Computed values

GeSi₃C (space group #8), neutral vacant C site (VC) (next to 1 Ge and 3 Si), supercell size: 40 atoms
functional: GFN1-xTB (tight binding)
density of states N(E) averaged over approximately EF ± 0.4 eV: 0.255 states/eV per atom

AlAu₂Mn (space group #194), neutral Al on the Mn site (AlMn), supercell size: 32 atoms
functional: OFR2
density of states N(E) averaged over approximately EF ± 0.4 eV: 0.320 states/eV per atom
spin polarization near the Fermi level: -17.92 %
total spin magnetic moment of the cell: 30.8 Bohr magnetons
largest single-site spin moment (m_max): 4.165 Bohr magnetons

CuO (cupric oxide) (space group #131), Sn atom occupying a Cu lattice site (SnCu), substituted fraction x = 1/16
functional: DFT-HSE06
density of states N(E) averaged over approximately EF ± 0.4 eV: 0.380 states/eV per atom

Fe₁₁Si (space group #65)
functional: DFT-PBEsol
density of states N(E) averaged over approximately EF ± 0.4 eV: 0.908 states/eV per atom
spin polarization near the Fermi level: 20.91 %
Voigt–Reuss–Hill shear modulus: 109.3 GPa
E_VRH: 280.9 GPa
largest single-site spin moment (m_max): 2.368 Bohr magnetons
Poisson's ratio (Voigt–Reuss–Hill average): 0.285